{"formula": "GaAlAs2 (P-4m2) with Zn on 12.5% of the Al sites (1.4×10²¹ cm⁻³)", "case": "ordered alloy, periodic array of neutral dopants, at the undoped r2SCAN lattice", "xc": "DFT-r2SCAN", "remark": "not checked against measurements", "change in Fermi level penetration into the valence band caused by the spin–orbit interaction (undoped host, rigid-band model, matched hole concentration) [eV]": 0.094}
{"formula": "GaSb (F-43m) with Mg on 1.56% of the Ga sites (2.7×10²⁰ cm⁻³)", "case": "periodic array of neutral dopants, at the undoped r2SCAN+rVV10 lattice", "xc": "DFT-r2SCAN", "remark": "not checked against measurements", "change in Fermi level penetration into the valence band caused by the spin–orbit interaction (undoped host, rigid-band model, matched hole concentration) [eV]": 0.139}
{"formula": "MgZnO₂:Al (space group Pmc2₁) with Al substituting 12.5% of Zn, [Al_Zn] = 2.6×10²¹ cm⁻³", "case": "ordered alloy, neutral dopants in a periodic supercell, undoped r2SCAN lattice parameters", "xc": "DFT-r2SCAN", "remark": "not checked against measurements", "SOC-induced change in E_F − E_CBM (undoped host, rigid-band approximation, same electron concentration) [eV]": -0.001}
{"formula": "BAs (F-43m) at 6.25% Cd occupancy of the B site (2.3×10²¹ Cd atoms per cm³)", "case": "periodically repeated neutral dopants, lattice constants fixed at the undoped r2SCAN values", "xc": "DFT-r2SCAN", "remark": "not checked against measurements", "change in Fermi level penetration into the valence band caused by the spin–orbit interaction (undoped host, rigid-band model, matched hole concentration) [eV]": 0.065}
{"formula": "Ca-doped GaSb (F-43m, 5.5×10²⁰ cm⁻³, 3.12% of Ga sites substituted)", "case": "neutral dopants periodically arranged on sites of 3m symmetry, undoped lattice constants from r2SCAN+rVV10", "xc": "DFT-r2SCAN", "remark": "not checked against measurements; another form is close in energy, and other methods may prefer it", "change in Fermi level penetration into the valence band caused by the spin–orbit interaction (undoped host, rigid-band model, matched hole concentration) [eV]": 0.173}
{"formula": "AlP (F-43m) with S on 1.56% of the P sites (3.8×10²⁰ cm⁻³)", "case": "periodic array of neutral dopants, at the undoped r2SCAN lattice", "xc": "DFT-r2SCAN", "remark": "not checked against measurements", "SOC-induced change in E_F − E_CBM (undoped host, rigid-band approximation, same electron concentration) [eV]": 0.000}
{"formula": "InAlP2 (P-4m2) with Cd on 3.12% of the Al sites (3.4×10²⁰ cm⁻³)", "case": "ordered alloy, periodic array of neutral dopants, at the undoped r2SCAN lattice", "xc": "DFT-r2SCAN", "remark": "not checked against measurements", "change in Fermi level penetration into the valence band caused by the spin–orbit interaction (undoped host, rigid-band model, matched hole concentration) [eV]": 0.024}
{"formula": "Si3Ge (P-4m2) with Sb on 1.04% of the Si sites (3.8×10²⁰ cm⁻³)", "case": "ordered alloy, periodic array of neutral dopants, site beside 2 Si and 2 Ge, at the undoped r2SCAN lattice, site symmetry mm2", "xc": "DFT-r2SCAN", "remark": "not checked against measurements; another form is close in energy, and other methods may prefer it", "SOC-induced change in E_F − E_CBM (undoped host, rigid-band approximation, same electron concentration) [eV]": -0.001}
{"formula": "BAs (F-43m) at 6.25% Mg occupancy of the B site (2.3×10²¹ Mg atoms per cm³)", "case": "periodically repeated neutral dopants, lattice constants fixed at the undoped r2SCAN values", "xc": "DFT-r2SCAN", "remark": "not checked against measurements", "change in Fermi level penetration into the valence band caused by the spin–orbit interaction (undoped host, rigid-band model, matched hole concentration) [eV]": 0.065}
{"formula": "CdTe (F-43m) with As on 3.12% of the Te sites (4.5×10²⁰ cm⁻³)", "case": "periodic array of neutral dopants, at the undoped r2SCAN+rVV10 lattice", "xc": "DFT-r2SCAN", "remark": "not checked against measurements", "change in Fermi level penetration into the valence band caused by the spin–orbit interaction (undoped host, rigid-band model, matched hole concentration) [eV]": 0.107}
{"formula": "Hg-doped GaSb (F-43m, 5.5×10²⁰ cm⁻³, 3.12% of Ga sites substituted)", "case": "periodically repeated neutral impurities, r2SCAN+rVV10 lattice of the pure host", "xc": "DFT-r2SCAN", "remark": "not checked against measurements", "change in Fermi level penetration into the valence band caused by the spin–orbit interaction (undoped host, rigid-band model, matched hole concentration) [eV]": 0.173}
{"formula": "ZnO (P63mc) with H on 1.39% of the O sites (5.9×10²⁰ cm⁻³)", "case": "periodic array of neutral dopants, at the undoped r2SCAN lattice", "xc": "DFT-r2SCAN", "remark": "not checked against measurements", "SOC-induced change in E_F − E_CBM (undoped host, rigid-band approximation, same electron concentration) [eV]": 0.000}
{"formula": "MgZnO2 (Pmc21) with Ce on 6.25% of the Zn sites (1.3×10²¹ cm⁻³)", "case": "ordered alloy, periodic array of neutral dopants, at the undoped r2SCAN lattice", "xc": "DFT-r2SCAN", "remark": "not checked against measurements; dopant states pin the Fermi level, so the carrier count is an estimate", "SOC-induced change in E_F − E_CBM (undoped host, rigid-band approximation, same electron concentration) [eV]": 0.000}
{"formula": "cubic SrTiO₃ (Pm-3m) doped with Sb on 6.25% of the Ti sites (1.0×10²¹ cm⁻³)", "case": "periodically repeated neutral dopants, lattice constants fixed at the undoped r2SCAN values", "xc": "DFT-r2SCAN", "remark": "not checked against measurements; forms that distort the whole host were lower", "SOC-induced change in E_F − E_CBM (undoped host, rigid-band approximation, same electron concentration) [eV]": 0.010}
{"formula": "Zn₂SnO₄ (P₄₁₂₂) with In at 1.5×10²¹ cm⁻³ on 6.25% of Zn sites", "case": "q = 0 dopants repeated periodically, site bonded to 6 O, r2SCAN lattice constants of the undoped host, site point group 2", "xc": "DFT-r2SCAN", "remark": "not checked against measurements; another form is close in energy, and other methods may prefer it", "SOC-induced change in E_F − E_CBM (undoped host, rigid-band approximation, same electron concentration) [eV]": 0.000}